Calculations on O_i point defect near the interface of a-HfO2 on a-InGaZnO4 (0.0 Å into amorphous HfO2 from interface 1, bonded to 2 O at charge +2 and to 1 Ga + 1 Hf + 1 Zn at charge -2) with r²SCAN (remark: one site in one model; one charge is only metastable; includes a wider rearrangement of the stack; the defect moves or rebonds away from this site; the same calculation in HSE06 missed its lab check) yield a (0/-1) charge transition level above the VBM of amorphous InGaZnO4 of 1.96 eV.
Calculations on an O vacancy with 2 N in place of 2 O beside it near the interface of amorphous SiO2 on amorphous InGaZnO4 (1.3 Å into the amorphous InGaZnO4 from interface 1) with HSE06 (remark: one site in one model; the glass itself may hold the carrier; the defect moves or rebonds away from this site; includes a wider rearrangement of the stack; an unsure charge correction; this method missed its lab check) yield a (+6/+5) charge transition level above the VBM of amorphous InGaZnO4 of 0.99 eV, a (+6/+3) charge transition level above the VBM of amorphous InGaZnO4 of 1.63 eV and a (+5/+2) charge transition level above the VBM of amorphous InGaZnO4 of 1.79 eV.
Calculations on carbon on the oxygen site near the interface of a-Al2O3 on a-InGaZnO4 (in the amorphous InGaZnO4, 0.1 Å away from interface 2) with TASK (remark: one site in one model; the glass itself may hold the carrier; includes a wider rearrangement of the stack; an unsure charge correction; its depth differs with its charge; the same calculation in HSE06 missed its lab check) yield a (+6/+4) charge transition level above the VBM of amorphous InGaZnO4 of 1.72 eV and a (+4/0) charge transition level above the VBM of amorphous InGaZnO4 of 1.81 eV.